{"formula": "Hf3S2Se2Te2", "sg": "C2", "case": "sheet, 1 layer thick", "xc": "r²SCAN+D3(BJ)", "mean electron mass [electron masses]": 0.37}
{"formula": "RhTeBr", "sg": "P21/m", "case": "sheet, 1 layer", "xc": "r²SCAN+D3(BJ)", "mean electron mass [electron masses]": 0.26}
{"formula": "RbAgAu2Se2", "sg": "C2/m", "xc": "vdW-DF", "remark": "doubtful: it relaxed to a cell whose proportions differ from the given one's by over 8%", "mean electron mass [electron masses]": 0.32}
{"formula": "Sr2SiO4", "sg": "Fddd", "xc": "r²SCAN", "mean electron mass [electron masses]": 0.43}
{"formula": "Ruddlesden-Popper Ba2SnO4", "xc": "r²SCAN", "mean electron mass [electron masses]": 0.39}
{"formula": "Ag2BiSbF8", "sg": "I4/mmm", "xc": "rMS-RPBEl", "mean electron mass [electron masses]": 0.51}
{"formula": "HfPt2S6", "sg": "R-3", "case": "sheet, 3 layers", "xc": "vdW-DF3-opt1", "mean electron mass [electron masses]": 0.92}
{"formula": "Sn2BO3Cl", "sg": "P321", "xc": "MGGAC", "mean electron mass [electron masses]": 1.01}
{"formula": "CrGaS3", "sg": "Cmc2_1", "xc": "vdW-DF2", "mean electron mass [electron masses]": 1.06}
{"formula": "Cs4H2FBr", "sg": "Pmmm", "xc": "HSEsol", "mean electron mass [electron masses]": 0.66}
{"formula": "Cs2SiH6", "sg": "Fm-3m", "xc": "HSE", "mean electron mass [electron masses]": 0.43}
{"formula": "Sn3GeSe4", "sg": "Cmc21", "xc": "TASK", "mean electron mass [electron masses]": 0.23}
{"formula": "YNbN2O", "sg": "Pmc21", "xc": "r²SCAN", "remark": "doubtful", "mean electron mass [electron masses]": 1.08}
{"formula": "Zn12SiGe5O24", "sg": "P1", "xc": "HSE", "mean electron mass [electron masses]": 0.34}
{"formula": "Pb4SnTe5", "sg": "I4/mmm", "xc": "GGA-PBEsol", "mean electron mass [electron masses]": 0.12}
{"formula": "Ca2CdI6", "sg": "P-31m", "case": "sheet, 1 layer thick", "xc": "r²SCAN+rVV10", "mean electron mass [electron masses]": 0.79}